Simulation summary

Ta2V2WMo [P4mm], on the lattice of Ta2V2WCr
functional: GGA-PBEsol
density of states within about 0.2 eV of the Fermi level: 0.977 states/eV per atom

CdV4GaC2 [P-6m2, No. 187]
functional: PET-OMAD-S (machine-learned potential)
formation energy: -0.5 eV/atom

BaLuO6I [P312, No. 149], under biaxial strain of +1% in the (0001) plane
functional: HSE
calculated smallest direct gap: 4.203 eV
energy relative to the unstrained cell: 2.299 meV/atom
mean in-plane stress, positive in tension: 2.213 GPa

hafnium silicate (HfSiO4) [P63mc, No. 186], at the lattice parameters of TiSiO4
functional: DFT-LDA
calculated smallest direct gap: 4.822 eV

NbMoS3Se [P3m1, No. 156]
functional: GFN1-xTB (tight binding)
remark: doubtful: it relaxed to a cell whose proportions differ from the given one's by over 8%
density of states within about 0.2 eV of the Fermi level: 0.789 states/eV per atom

Ta2NbTiN4 [Pmm2, No. 25]
functional: r²SCAN
density: 11.00 g/cm³
mean distance to the nearest neighbour: 2.201 Å
lattice constant a: 2.930 Å
lattice constant b: 5.667 Å
lattice constant c: 5.079 Å
mean distance from the Ti site to its 6 nearest neighbours: 2.202 Å

ZrHfSn [P4/nmm, No. 129]
functional: SCAN
density of states within about 0.2 eV of the Fermi level: 0.701 states/eV per atom

W3RhAl4 [Cmmm, No. 65]
functional: BEEF-vdW
density of states within about 0.2 eV of the Fermi level: 0.486 states/eV per atom